{"compound": "reaction Ru(chd)(CO)3* → Ru(CO)3* + chd* on Ru(10-15) precovered with 5.9 NH per nm²", "system": "1.69 nm² cell, chd: 1,3-cyclohexadiene", "method": "harmonic transition-state theory on rev-vdW-DF2", "remark": "this method missed its lab check on clean surfaces' barriers; the layer rearranges into a higher form than its reference, and a lower one may exist; an adsorbed state may be short-lived; the search may have missed a lower arrangement of the layer; DFT didn't follow the whole path; may be too fast, as any rise to the separated fragments isn't counted", "log10(k1/s⁻¹), forward step, T = 200 °C": -1.5, "log10(k1/s⁻¹), forward step, T = 300 °C": 1.0, "log10(k1/s⁻¹), forward step, T = 400 °C": 2.8}
{"compound": "the reaction (CH3)2NNH2* → N(CH3)2* + NH2* on Mo(110) precovered with 5.3 I per nm²", "system": "1.12 nm² cell", "method": "harmonic transition-state theory on r2SCAN+rVV10//rev-vdW-DF2", "remark": "the same calculation in rev-vdW-DF2 missed its lab check on clean surfaces' barriers; the barrier may be too high, as the path starts above the reactants' lowest state; the layer rearranges into a higher form than its reference, and a lower one may exist; may be too fast, as any rise to the separated fragments isn't counted", "log10(k1/s⁻¹), forward step, T = 200 °C": 3.3, "log10(k1/s⁻¹), forward step, T = 300 °C": 4.9, "log10(k1/s⁻¹), forward step, T = 400 °C": 6.0}
{"compound": "scission of surface-bound HCOOH into surface-bound HCO and OH on Rh(111) predosed with F to 9.9 atoms/nm²", "system": "slab cell with a surface area of 1.01 nm²", "method": "harmonic transition-state theory on RPBE//rev-vdW-DF2", "remark": "the layer rearranges into a higher form than its reference, and a lower one may exist", "log10(k1/s⁻¹), forward step, T = 200 °C": -11.6, "log10(k1/s⁻¹), forward step, T = 300 °C": -7.3, "log10(k1/s⁻¹), forward step, T = 400 °C": -4.2, "log10 of the reverse rate constant in s⁻¹ at 300 °C, per site at unit coverages": 6.8, "log10 γ (reaction probability per gas-phase collision with the surface, no blocking by the layer, 300 °C)": -20.0}
{"compound": "reaction AlH(CH3)2* → Al(CH3)2* + H* on Al/Ni-terminated NiAl(110) precovered with 3.7 (Cp) per nm²", "system": "slab cell with a surface area of 1.64 nm²", "method": "harmonic transition-state theory on r2SCAN+rVV10//rev-vdW-DF2", "remark": "the same calculation in rev-vdW-DF2 missed its lab check on clean surfaces' barriers; the layer rearranges into a higher form than its reference, and a lower one may exist", "log10(k1/s⁻¹), forward step, T = 200 °C": 9.9, "log10(k1/s⁻¹), forward step, T = 300 °C": 10.5, "log10(k1/s⁻¹), forward step, T = 400 °C": 11.0}
{"compound": "the reaction AlH3(N(CH3)3)* → AlH2(N(CH3)3)* + H* on Al-terminated Al3Ti(110) precovered with 10.0 Cl per nm²", "system": "1.4 nm² cell", "method": "harmonic transition-state theory on optB88-vdW//rev-vdW-DF2", "remark": "the same calculation in rev-vdW-DF2 missed its lab check on clean surfaces' barriers; the surface itself rearranges; an adsorbed state may be short-lived; it may split as it lands; the layer has a lower arrangement that the search missed; the layer rearranges into a higher form than its reference, and a lower one may exist; may include a further rebuilding of the surface; no saddle, and the path may rise further; may be too fast, as any rise to the separated fragments isn't counted", "log10(k1/s⁻¹), forward step, T = 200 °C": 5.2, "log10(k1/s⁻¹), forward step, T = 300 °C": 6.6, "log10(k1/s⁻¹), forward step, T = 400 °C": 7.6}
{"compound": "the reaction SiOC(CH3)(CHC(CH3)(O))* → acac* + Si* on Ir(100)", "system": "acac: acetylacetonate", "method": "harmonic transition-state theory on optB88-vdW//rev-vdW-DF2", "remark": "the same calculation in rev-vdW-DF2 missed its lab check on barriers; the barrier may be too low, as DFT didn't follow the whole path", "log10(k1/s⁻¹), forward step, T = 200 °C": 7.5, "log10(k1/s⁻¹), forward step, T = 300 °C": 8.4, "log10(k1/s⁻¹), forward step, T = 400 °C": 9.0, "log10 of the reverse rate constant in s⁻¹ at 300 °C, per site at unit coverages": 6.5}
{"compound": "reaction Hf(MeCp)2* → Hf(cyclo[C(CH2)CHCHCHCH])(MeCp)* + H* on Hf/N-terminated HfN(100)", "method": "harmonic transition-state theory on optB88-vdW//rev-vdW-DF2", "remark": "the same calculation in rev-vdW-DF2 missed its lab check on barriers; the barrier may be too low, as DFT didn't follow the whole path", "log10(k1/s⁻¹), forward step, T = 200 °C": 8.2, "log10(k1/s⁻¹), forward step, T = 300 °C": 9.0, "log10(k1/s⁻¹), forward step, T = 400 °C": 9.5}
{"compound": "reaction MoH2Cp2* → MoHCp2* + H* on Si-terminated tetragonal MoSi2(112) precovered with 4.8 CH3 per nm²", "system": "slab cell with a surface area of 1.65 nm²", "method": "harmonic transition-state theory on optB88-vdW//rev-vdW-DF2", "remark": "the same calculation in rev-vdW-DF2 missed its lab check on clean surfaces' barriers; the surface itself rearranges; the layer rearranges into a higher form than its reference, and a lower one may exist; may be too fast, as any rise to the separated fragments isn't counted", "log10(k1/s⁻¹), forward step, T = 200 °C": 2.3, "log10(k1/s⁻¹), forward step, T = 300 °C": 4.1, "log10(k1/s⁻¹), forward step, T = 400 °C": 5.3, "log10 γ (reaction probability per gas-phase collision with the surface, no blocking by the layer, 300 °C)": -8.2}